First-principles data

crystal  symmetry  system  method  remark  result
NH2NH* fragmentation step giving NH2* + NH* on an Ru(10-11) slab  -  -  RPBE//rev-vdW-DF2  not checked against measurements  reaction energy with each species adsorbed separately -1.75 eV
asymmetric 21.8° grain boundary (1 -5 3)/(1 -17 5) (Σ21) in CsCl-type RhAl  -  -  r2SCAN meta-GGA  -  areal excess volume 0.46 Å; d_min(Al-Al) 2.58 Å; nearest-neighbour Al–Rh spacing (minimum) 2.36 Å; d_min(Rh-Rh) 2.57 Å
amorphous SiO2 surface at a coverage of 4.1 OH per nm²  -  surface O atom (bonded to H and Si, and to Al of the adsorbate; donating an H bond to O; 1.5 Å below the adsorbate-free surface's top heavy atom) beside intact adsorbed Al(NMe2)3, surface concentration Γ = 0.69 nm⁻²  HSE06 ΔSCF on r2SCAN+rVV10 geometries  its lab check passed, but had no case like this; one small patch, and a learned potential made the glass; the surface is metastable, as it has a lower form; at best metastable, as a reacted form is lower  O 1s binding energy (referenced to the vacuum level of the adsorbate-free surface, calibrated to one measured line) 539.18 eV; O 1s BE shift from the substrate signal 1.01 eV
reaction [SiO(OH)3]⁻(aq) ⇌ [SiO2(OH)2]²⁻(aq) + H⁺(aq)  -  -  PBE0-D3(BJ)/SMD//B3LYP-D4 with 12 explicit outer waters  the same calculation in ωB97M-V/SMD missed its lab check; the method's mean absolute error on like measurements is 2.2 log units  ionisation constant pKa at 25 °C 11.3
the aqueous oxidation of the Ga-P bond of Ga(OH)2(H2O)-PH2 (a cluster model of GaP) by H2O2  -  3 further explicit waters, etchant at 1 mol/L, multistep oxidation  r2SCAN-D4/SMD//B3LYP-D4  this method missed its lab check; includes the metal's uptake of water; the metal may hold too few waters  Gibbs free energy of the reactant complex relative to the separated reactants at 25 °C -19.9 kJ/mol; Gibbs energy of the first transition state relative to the separated reactants (P-O forms, O-O breaks and 2 H transfers, 25 °C) 46.5 kJ/mol; Gibbs energy of the first intermediate relative to the separated reactants (with the bond whole and no new group other than water on the metal after the oxidant has split, 25 °C) -332.1 kJ/mol; ΔG‡(TS2) with respect to the separated reactants for Ga–O bond formation at 25 °C -310.4 kJ/mol; Gibbs energy of the second intermediate relative to the separated reactants (with the bond whole and a new group other than water on the metal after the oxidant has split, 25 °C) -323.1 kJ/mol; ΔG_PC relative to isolated reactants (T = 25 °C) -344.5 kJ/mol
OH/H-terminated GaN(10-10) (one OH per surface Ga, one H per surface N)  -  etch step *Ga + *OH + HF(g) → *Ga-F + H2O(g) (HF turning OH into H2O), in-plane cell area of 0.99 nm²  HSE06-D3(BJ)//r2SCAN+rVV10  -  E_LUMO of the reacted slab (E_vac = 0, any gas product removed) -3.57 eV
Sc5Pd4Si6  #71  structure optimized with r2SCAN, axes chosen so that c > b > a  DFT (PBEsol)  -  Sharvin conductance per unit area through the (111) plane 0.258 ×10¹⁵ S/m²
O at the asymmetric grain boundary (Σ75, 52.2°, (3 -4 0)/(2 -11 10)) in face-centered cubic Cu  -  minimum-energy arrangement found, solute density 4.17 atoms nm⁻²  LAK + Landauer transport  the same calculation in r2SCAN missed its lab check on pure metals' clean boundaries; the solute changed the boundary's structure  solute-induced increase in specific grain boundary resistance 0.496 fΩ m²; area-specific resistance 0.698 fΩ m²; 1 − T̄ (T̄ = mean electron transmission probability) 44.9 %; G/A (Landauer) 0.6430 ×10¹⁵ S/m²
Zn impurity at the Sigma 11 (113) symmetric tilt boundary about [1-10] in fcc Ir  -  1 solute atom per 0.86 nm²  r2SCAN meta-GGA  not checked against measurements  solute segregation energy at the fracture surface, lowest-energy site of both surfaces, relative to a substitutional site in bulk Ir (negative means attraction to the surface) -1.25 eV
oxidation of the Si-Si bond in the silicon cluster model Si(SiH3)2(OH)-SiH3 by aqueous H2O2/HCl  -  +3 explicit H2O, [preassociated etchant] = 1 M, stepwise oxidation  PBE0-D3(BJ)/SMD//B3LYP-D4  this method missed its lab check  largest free energy barrier at 25 °C measured from the reactants or any preceding minimum 102.9 kJ/mol; log10 k (Eyring, per bond, k in s⁻¹, 25 °C, 1 M preassociated etchant) -5.2
amorphous indium gallium zinc oxide with an atomic ratio of In:Ga:Zn = 4:2:3  -  Ga atom (bonded to 4 O at 1.81 to 1.87 Å), undefected host, quenched structure no. 3  LAK on r2SCAN geometries  such values missed their lab check; a learned potential made the glass  ⁷¹Ga NMR quadrupolar coupling parameter C_Q 8.8 MHz
Ga2O3 with an amorphous structure  -  Ga atom (neighbours O at 1.81, 1.84, 1.85 and 1.91 Å; nearest metal Ga at 3.05 Å; 2.23 Å from the defect) at an O vacancy (charge +1; the missing O was bonded to 3 Ga; nearest metals Ga at 1.9 Å, Ga at 2.2 Å, Ga at 2.6 Å, Ga at 2.7 Å and Ga at 2.9 Å)  HSE06 on r2SCAN geometries  a learned potential made the glass; this form is never the stable one in HSE06  s-projected atomic spin population (PAW sphere) 0.002 electrons; p-orbital spin population in the atom's PAW sphere 0.002 electrons; net spin of d character in the atom's projector augmented-wave sphere 0.001 electrons
C2/m β-Ga2O3 with 5.56% F-for-O substitution (3.2×10²¹ dopants per cm³)  -  neutral dopant in a periodic supercell, site coordinated by 3 Ga (1 tetrahedral), undoped r2SCAN lattice parameters, C_s site symmetry, without SOC  LAK on r2SCAN geometries  not checked against measurements; another form is close in energy, and other methods may prefer it  electron–dopant coupling strength (RMS matrix element × cell volume, Δk = 0.87 Å⁻¹, 1.74 eV from the CB edge) 44 eV Å³
gaseous Fe(chd)(CO)2⁻  -  doublet, anion of: dicarbonyl(1,3-cyclohexadiene)iron  ωB97X-D3(BJ)  -  zero point energy (ZPE) 3.824 eV
C15 KBi2  -  geometry optimized at the r²SCAN level  PBEsol + Boltzmann transport with a constant relaxation time  the same calculation in r2SCAN missed its lab check on Hall coefficients for a constant mean free path; without dispersion, so weakly bound layers or chains may lie too far apart  ordinary Hall coefficient R_0 in the weak-field limit at 295 K (negative for electron-like carriers) -0.493 ×10⁻¹⁰ m³/C
the reaction MoOBr* → MoBr* + O* on Si-terminated tetragonal MoSi2(112) precovered with 12.1 O per nm²  -  1.24 nm² cell  harmonic transition-state theory on RPBE//rev-vdW-DF2  the surface itself rearranges; the layer rearranges into a higher form than its reference, and a lower one may exist; the layer has a lower arrangement that the search missed; the barrier may be too high, as the path starts above the reactants' lowest state; may include a further rebuilding of the surface; may be too fast, as any rise to the separated fragments isn't counted  log10 of the forward rate coefficient in s⁻¹ at 200 °C -12.7; log10 of the forward rate coefficient in s⁻¹ at 300 °C -8.2; log10 of the forward rate coefficient in s⁻¹ at 400 °C -5.1